First-principles data

We ran r²SCAN on V_O near the interfaces of a HfO₂/SiO₂ bilayer on Si(110) (0.6 Å into the amorphous SiO2 from interface 2, the first interface of SiO2 with HfO2, at a site bonded to 2 Hf + 1 Si) (remark: one site in one model; not converged with the cell's size; the same calculation in HSE06 missed its lab check) and found that its transition level above valence band of Si (+2/0) is 0.68 eV.
When missing O atom near the interface of a HfO₂ film on Si(001) (lower Si(001) face, interface 2 with a-HfO₂, site 5.2 Å into the HfO₂, bonded to 3 Hf) is calculated with TASK (remark: one site in one model; one charge is only metastable; the defect moves or rebonds away from this site; a nearby site is lower; a lower structure may be missing; the same calculation in HSE06 missed its lab check), the transition level above valence band of Si (+2/+1) is 2.06 eV.
We ran HSE06 on near-interface H interstitial in Si₄O₅N₂/Si(001) (interface 1, 2.4 Å deep in Si, 2 bonded Si neighbours when charged +1, 1 when charged -1) (remark: one site in one model; its depth differs with its charge; this method missed its lab check) and found that its transition level above valence band of Si (+1/-1) is 0.86 eV, its transition level below conduction band of Si (+1/-1) is 0.27 eV, its transition level above valence band of amorphous Si4O5N2 (+1/-1) is 3.36 eV and its transition level below conduction band of amorphous Si4O5N2 (+1/-1) is 2.64 eV.
We ran HISS on a Si dangling bond (backed by three O) near the interface of SiO2 on Si(111) (model 2) (1.2 Å into the amorphous SiO2 from interface 1) (remark: one site in one model; the same calculation in HSE06 missed its lab check) and found that its transition level above valence band of Si (+1/0) is 0.43 eV.
When N on Si's site near the interface of Al2O3 on Si(001) (3.5 Å into the Si from interface 1, the upper (001) face of Si against Al2O3) is calculated with r²SCAN (remark: one site in one model; includes a wider rearrangement of the stack; the same calculation in HSE06 missed its lab check), the transition level above valence band of Si (+1/0) is 0.30 eV.
We ran HISS on near-interface H interstitial in Si₃N₄/Si(001) (1.0 Å from interface 1 into the Si, q = +1: bonded to 1 N, q = -1: bonded to 1 Si) (remark: one site in one model; the same calculation in HSE06 missed its lab check) and found that its transition level above valence band of Si (+1/-1) is 1.06 eV.
When missing O atom near the interface of a Si₂N₂O film on Si(001) (1.8 Å from interface 2 in a-Si₂N₂O, coordinated by 2 Si) is calculated with TASK (remark: one site in one model; one charge is only metastable; a lower state of another sort isn't counted; the same calculation in HSE06 missed its lab check), the transition level above valence band of Si (+2/+1) is -0.36 eV.
We ran r²SCAN on a Si dangling bond (three Si back bonds) near the interface of Hf₀.₅Zr₀.₅O₂/SiO₂/Si(001) (distance from interface 1 0.6 Å, within Si, upper (001) face adjoining SiO₂) (remark: one site in one model; one charge is only metastable; the same calculation in HSE06 failed its lab check) and found that its transition level above valence band of Si (+1/0) is -0.15 eV.